First-principles data

compound & method & remark & result \\
\hline
one Hf atom on a perfect, vacancy-free 1H-MoS₂ ML sheet (freestanding) & rev-vdW-DF2 on r2SCAN+rVV10 geometries & not checked against measurements; a trap on the path costs more to leave; assumes that the spin changes freely & barrier to pass through the sheet from where it lands 2.41 eV \\
one Mo atom on freestanding graphene with a single C vacancy surrounded by 3 substitutional N atoms in place of its rim atoms & RPBE on r2SCAN+rVV10 geometries & not checked against measurements; leaving the opening costs more & barrier to pass through the sheet from where it lands 2.43 eV \\
Ir single atom on divacancy-defective freestanding h-BN monolayer & RPBE on r2SCAN+rVV10 geometries & not checked against measurements; leaving the opening costs more & barrier to pass through the sheet from where it lands 0.81 eV \\
isolated Y atom on unsupported graphene with a tetravacancy centred on one C site, its three neighbours also missing & RPBE on r2SCAN+rVV10 geometries & not checked against measurements; a trap on the path costs more to leave; leaving the opening costs more & barrier to pass through the sheet from where it lands 0.22 eV \\
Ag single atom + V_Se(top) in free-standing InSe monolayer & r2SCAN+rVV10 & not checked against measurements & barrier to pass through the sheet from where it lands (from above) 1.33 eV; barrier to pass through the sheet from where it lands (from below) 0.64 eV \\
Pb adatom on free-standing monovacancy graphene (one C atom missing) & RPBE on r2SCAN+rVV10 geometries & not checked against measurements & barrier to pass through the sheet from where it lands 6.17 eV \\
one Mn atom on freestanding graphene with a single C vacancy surrounded by 3 substitutional N atoms in place of its rim atoms & HSE06+rVV10 on r2SCAN+rVV10 geometries & not checked against measurements; assumes that the spin changes freely; leaving the opening costs more & barrier to pass through the sheet from where it lands 3.00 eV \\
one Sb atom on suspended single-layer 1T-SnS₂ with a closest-spaced pair of V_S, one per face & RPBE on r2SCAN+rVV10 geometries & not checked against measurements & barrier to pass through the sheet from where it lands 1.93 eV; barrier to pass through the sheet from its deepest site 1.95 eV \\
Mn/1T-ZrS₂ monolayer with one upper-face S monovacancy (one Mn atom, no substrate) & RPBE on r2SCAN+rVV10 geometries & not checked against measurements & barrier to pass through the sheet from where it lands (from above) 1.56 eV; barrier to pass through the sheet from where it lands (from below) 2.18 eV \\
K single atom on suspended monolayer h-BN with a single V_B defect & r2SCAN+rVV10 & not checked against measurements & barrier to pass through the sheet from where it lands 5.72 eV \\
1H-WS₂ monolayer, free-standing, with two side-by-side S vacancies in the upper S plane and one Sb atom & rev-vdW-DF2 on r2SCAN+rVV10 geometries & not checked against measurements & barrier to pass through the sheet from where it lands (from above) 6.92 eV; barrier to pass through the sheet from where it lands (from below) 4.23 eV \\
Sr adatom on free-standing monovacancy graphene (one C atom missing) & HSE06+rVV10 on r2SCAN+rVV10 geometries & not checked against measurements & barrier to pass through the sheet from where it lands 7.68 eV \\
Ti single atom + V_Se(top) in free-standing GaSe monolayer & rev-vdW-DF2 on r2SCAN+rVV10 geometries & not checked against measurements; may not be converged; a trap on the path costs more to leave; from below, a trap on the path costs more to leave; leaving the opening costs more & barrier to pass through the sheet from where it lands (from above) 0.69 eV; barrier to pass through the sheet from where it lands (from below) 0.01 eV \\
one Ti atom on a free-standing 1H-MoSe₂ sheet with an O impurity on one Se site of the upper surface & rev-vdW-DF2 on r2SCAN+rVV10 geometries & not checked against measurements; from below, a trap on the path costs more to leave; assumes that the spin changes freely & barrier to pass through the sheet from where it lands (from above) 1.14 eV; barrier to pass through the sheet from where it lands (from below) 0.15 eV \\
one Ca atom on free-standing pristine monolayer 1T-PtSe2 & RPBE on r2SCAN+rVV10 geometries & not checked against measurements; may not be converged & barrier to pass through the sheet from where it lands 1.88 eV \\
one hydrogen atom on suspended defect-free graphene & r2SCAN+rVV10 & r2SCAN+rVV10 missed the one such barrier measured; the atom probably desorbs more easily than it passes & barrier to pass through the sheet from where it lands 4.22 eV \\